ZrTiSe₆ (Pm) was studied in DFT-LDA (remark: doubtful: it includes the strain energy of another functional's geometry), where its energy of mixing from ZrSe3 and TiSe3 in the P21/m structure equals 12.83 meV/atom.